First-principles data

1. bare Cu(111), (ethylcyclopentadienyl)(pyrrolyl)ruthenium adsorbed, 0.88 nm² cell: transition-state theory on r2SCAN+rVV10 (remark: a lower, reacted state exists; crowded by its periodic images) Arrhenius activation energy of molecular desorption (250 °C) 1.51 eV, log10 of the prefactor of molecular desorption in s⁻¹ (250 °C) 18.0, log10 of the rate constant of molecular desorption in s⁻¹ (150 °C) 0.0, log10 of the rate constant of molecular desorption in s⁻¹ (250 °C) 3.5, log10 of the rate constant of molecular desorption in s⁻¹ (350 °C) 5.8, log10 of the rate constant of molecular desorption in s⁻¹ (450 °C) 7.4
2. *C2H4 → *CH2CH + *H on the N/Ti-terminated TiN(100) facet: optB88-vdW//rev-vdW-DF2 (remark: not checked against measurements) reaction energy (each species adsorbed separately) 0.91 eV
3. HfO2 (amorphous, initially bare) after O → S substitution at 5.0 nm⁻², 1.20 nm² surface cell: rev-vdW-DF2//r2SCAN+rVV10 (remark: a rebuilt layer, which a real surface needn't reach; one patch of a glass that a learned potential made) shift of the vacuum level from the unmodified surface (against the potential deep in the slab) 0.82 eV
4. Si52N56H16 model of Si-rich a-SiN:H with 13% hydrogen content, reaction Si-N + H2O → Si-OH + H-N of one molecule with one Si-N bond, representative scissile bond of 1.71 Å, attacked Si center 4-fold coordinated by N, departing N 3-fold by Si, angled 105° and 117° from that bond: r2SCAN on r2SCAN+rVV10 geometries (remark: barely checked against measurements; the glass is a bond-switching model; probably about 0.2 eV too low, to judge by coupled cluster on molecules; the attacked bond doesn't fully break) transition-state energy (relative to the free gas and the empty glass) 1.63 eV, activation barrier (from the molecule's lowest state beside the bond) 1.90 eV
5. gaseous MoCp2Me2, name: bis(cyclopentadienyl)dimethylmolybdenum: ωB97M-V without VV10//ωB97X-D3(BJ) (remark: not checked against measurements) mean static electronic polarizability 24.6 Å³
6. GaAs, nitrogen interstitial (N_i), charge 0, spin 1/2, about C2v symmetry, nucleus: As with 4 Ga at 2.47 to 2.56 Å, 3.88 Å from the atom with the most spin, mean of 2 alike: HSE quadrupole coupling eQVzz/h of ⁷⁵As 9.49 MHz, field-gradient asymmetry η 0.48, net spin on the atom (in its Voronoi cell) 0.009 electrons, net s spin on the atom (in its PAW sphere) 0.002 electrons, net p spin on the atom (in its PAW sphere) 0.001 electrons
7. missing oxygen atom in a low-density amorphous InGaZnO4 network of 5.24 g/cm³, model 3 (168 atoms/cell): HSE06 + transition-state theory with r2SCAN prefactors (remark: a learned potential made the glass; not checked against measurements; corrected for the glass's own relaxation) activation energy of the defect's diffusivity (charge +2, 100 to 400 °C) 1.85 eV, log10 of the diffusivity's Arrhenius prefactor in cm²/s (charge +2, 100 to 400 °C) 0.9
8. [Si(C4H4O6)(OH)3]− in water, trigonal bipyramidal, singlet, ligand bound by 1 alcohol O and 1 carboxyl O, protonated at alcohol O and carboxyl O; ligand, in any protonation state: L-tartrate: B3LYP-D4/C-PCM with no outer waters highest harmonic wavenumber 3834 cm-1
9. N3≡Ga• dangling bond near the Al2O3/Al0.25Ga0.75N(0001) interface, 0.9 Å into the Al0.25Ga0.75N from interface 1, the Ga face, (0001), of Al0.25Ga0.75N against Al2O3, total charge 0, reaction: Ga• + H2O → Ga-OH + H: HISS + transition-state theory with a kT/h prefactor (remark: one path at one site in one model; the released atom ends up bonded, not free; not checked against measurements) log10 of the zero-point-corrected reverse rate per second (at 125 °C) 6.4, log10 of the zero-point-corrected reverse rate per second (at 400 °C) 9.3
10. ligand-dissociation step Ir(cyclo[CCHCHCHCH])(C2H4)2* ⟶ Ir(C2H4)2* + cyclo[CCHCHCHCH]* at the Ir(211) surface: harmonic transition-state theory on r2SCAN+rVV10//rev-vdW-DF2 (remark: the same calculation in rev-vdW-DF2 missed its lab check on barriers; the barrier may be too low, as DFT didn't follow the whole path) log10 of the forward rate constant in s⁻¹ (200 °C) 5.4, log10 of the forward rate constant in s⁻¹ (300 °C) 6.6, log10 of the forward rate constant in s⁻¹ (400 °C) 7.5, log10 of the backward rate constant in s⁻¹ (300 °C, per site at unit coverages) 5.6
11. hexagonal VSi2 (P6222, #180), freestanding (0001) thin film (t = 0.84 nm), number of atomic layers N = 4: r²SCAN (remark: not checked against measurements; magnetic here, unlike the bulk, perhaps spuriously) excess energy over the bulk crystal (0 K) 0.385 eV/atom, excess energy per nominal surface area (0 K) 2.08 J/m²
12. Lu3Ni2Ge3 (Cmcm), r2SCAN structure, axes a < b < c: LAK + Boltzmann transport with a constant mean free path (remark: the same calculation in r2SCAN missed its lab check; so anisotropic that a polycrystal's value can lie far from the mean) apparent carrier density from the size of the mean Hall coefficient at 295 K 1.19 ×10²² cm⁻³, Hall mobility at 295 K per nm of mean free path 1.78 cm²/(V s)